When extra H atom at an interstitial site near the amorphous Al2O3/amorphous Si3N4 interface (on the a-Si3N4 side, 4.0 Å from interface 2, bonds to N: 1 at charge +1, 1 at charge -1) is calculated with HSE06 (remark: one site in one model), the M_tot (spin) for charge state +1 is 0.00 Bohr magnetons, the shortest interatomic distance from the H atom to a bonded neighbour, N, charge state +1 is 1.012 angstrom and the q_IAO(H), charge state +1 is 0.34 e.
When the H-decorated V_N near the interface between Si3N4 and the polar GaN surfaces (a-Si3N4/GaN(0001) Ga-face, interface 1, 5.1 Å into the a-Si3N4) is calculated with HSE06 (remark: one site in one model; the passivant doesn't stay bonded at the defect; its rebonding leaves an atom further out short of a bond; its depth differs with its charge), the M_tot (spin) for charge state 0 is 0.00 Bohr magnetons, the shortest interatomic distance from the H atom to a bonded neighbour, N, charge state 0 is 1.018 angstrom and the q_IAO(H), charge state 0 is 0.31 e.
When Sn on Ga's site with added H near the interface of amorphous Al2O3 on β-Ga2O3(-201) (depth 2.3 Å in β-Ga2O3 (from interface 1)) is calculated with HSE06 (remark: one site in one model; its depth differs with its charge), the M_tot (spin) for charge state +2 is 0.00 Bohr magnetons.
We ran HSE06 on an F-decorated As vacancy near the Al2O3 interface on the Ga-terminated GaAs(001) surface (1.7 Å from interface 1 into the GaAs, whose upper (001) face is cation-terminated and abuts Al2O3) (remark: one site in one model) and found that its M_tot (spin) for charge state +2 is 0.00 Bohr magnetons, its shortest interatomic distance from the F atom to a bonded neighbour, Ga, charge state +2 is 1.942 angstrom and its q_IAO(F), charge state +2 is -0.50 e.
We ran HSE06 on a missing Si atom near the SiO2/4H-SiC(1-100) interface (4H-SiC region, 3.7 Å from interface no. 1, 4 C in the site's first coordination shell) (remark: one site in one model; the defect moves or rebonds away from this site) and found that its M_tot (spin) for charge state +2 is 0.00 Bohr magnetons and its minimum C–C distance across the vacancy (q = +2) is 1.51 angstrom.
When N on O's site near the interface of amorphous Al2O3 on amorphous InGaZnO4 (2.7 Å into the amorphous InGaZnO4 from interface 2, at a site bonded to 1 Ga + 2 In + 1 Zn) is calculated with HSE06 (remark: one site in one model), the M_tot (spin) for charge state -1 is 0.00 Bohr magnetons, the shortest interatomic distance from the N atom to a bonded neighbour, Ga, charge state -1 is 1.888 angstrom and the q_IAO(N), charge state -1 is -1.11 e.